[r²SCAN] Ni0.28Fe0.27Co0.23B0.22 metallic glass (remark: a learned potential made the glass): density ρ = 7.943 g/cm³, average atomic coordination = 12.1, average bond length = 2.412 angstrom, energy of formation from the elements = -0.0244 eV per atom
[r²SCAN with HSE06's shift] a-La0.74Sc0.26Ox (remark: a learned potential made the glass): theoretical E_Tauc = 5.05 eV, refractive index at 633 nm = 2.088
[r²SCAN] amorphous Ni72Y18W10 (remark: a learned potential made the glass): density ρ = 8.965 g/cm³, average atomic coordination = 11.7, average bond length = 2.682 angstrom, energy of formation from the elements = -0.0973 eV per atom
[r²SCAN] a-Si0.44Mg0.36Al0.2O1.54 (remark: a learned potential made the glass): form. energy = -2.968 eV per atom
[r²SCAN with HSE06's shift] a-La0.61Zr0.39O1.7 (remark: a learned potential made the glass): theoretical E_Tauc = 5.13 eV, refractive index at 633 nm = 2.115
[r²SCAN with HSE06's shift] a-S0.47Sb0.26Ge0.18Te0.09 (remark: a learned potential made the glass; this method failed a lab check: Tauc gap, between like materials): theoretical E_Tauc = 1.15 eV
[r²SCAN with HSE06's shift] a-Ge0.5Te0.36In0.14 (remark: a learned potential made the glass; this method failed a lab check: Tauc gap, between like materials): theoretical E_Tauc = 0.284 eV
[r²SCAN with HSE06's shift] a-Zr0.64Bi0.36O1.82 (remark: a learned potential made the glass): theoretical E_Tauc = 3.98 eV, refractive index at 633 nm = 2.272